compound, space group, theory, result
Dy₅S₇, "C2/m, No. 12", r²SCAN, imaginary part of the dielectric constant due to interband transitions at 3 eV 0.48; imaginary part of the dielectric constant due to interband transitions at 5 eV 8.1
Ba2Au3Sn4Sb, P-4m2, r²SCAN, imaginary part of the dielectric constant due to interband transitions at 3 eV 12; imaginary part of the dielectric constant due to interband transitions at 5 eV 5.8
gupeiite (Fe₃Si), -, r²SCAN, imaginary part of the dielectric constant due to interband transitions at 0.5 eV 15; imaginary part of the dielectric constant due to interband transitions at 0.75 eV 6.1; imaginary part of the dielectric constant due to interband transitions at 1 eV 7.8; imaginary part of the dielectric constant due to interband transitions at 1.25 eV 11; imaginary part of the dielectric constant due to interband transitions at 1.5 eV 17; imaginary part of the dielectric constant due to interband transitions at 2 eV 42
MoNi₃Zn₂, "P4/mmm, No. 123", r²SCAN, imaginary part of the dielectric constant due to interband transitions at 0.5 eV 69; imaginary part of the dielectric constant due to interband transitions at 0.75 eV 55; imaginary part of the dielectric constant due to interband transitions at 1 eV 46; imaginary part of the dielectric constant due to interband transitions at 1.25 eV 32; imaginary part of the dielectric constant due to interband transitions at 1.5 eV 28; imaginary part of the dielectric constant due to interband transitions at 2 eV 23
Tl₅TaSe₆, "C2/m, No. 12", r²SCAN+rVV10, imaginary part of the dielectric constant due to interband transitions at 0.5 eV 39; imaginary part of the dielectric constant due to interband transitions at 0.75 eV 14; imaginary part of the dielectric constant due to interband transitions at 1 eV 7.9; imaginary part of the dielectric constant due to interband transitions at 1.25 eV 6.9; imaginary part of the dielectric constant due to interband transitions at 1.5 eV 8.3; imaginary part of the dielectric constant due to interband transitions at 2 eV 12
BaIr₅Si₃, "Cmcm, No. 63", r²SCAN, imaginary part of the dielectric constant due to interband transitions at 0.5 eV 60; imaginary part of the dielectric constant due to interband transitions at 0.75 eV 46; imaginary part of the dielectric constant due to interband transitions at 1 eV 41; imaginary part of the dielectric constant due to interband transitions at 1.25 eV 36; imaginary part of the dielectric constant due to interband transitions at 1.5 eV 23; imaginary part of the dielectric constant due to interband transitions at 2 eV 17
Cu₇In₃, "P1̄, No. 2", r²SCAN, imaginary part of the dielectric constant due to interband transitions at 3 eV 11; imaginary part of the dielectric constant due to interband transitions at 5 eV 6.1
Pd6CuBi, P4/mmm, r²SCAN, imaginary part of the dielectric constant due to interband transitions at 0.5 eV 103; imaginary part of the dielectric constant due to interband transitions at 0.75 eV 68; imaginary part of the dielectric constant due to interband transitions at 1 eV 46; imaginary part of the dielectric constant due to interband transitions at 1.25 eV 35; imaginary part of the dielectric constant due to interband transitions at 1.5 eV 32; imaginary part of the dielectric constant due to interband transitions at 2 eV 26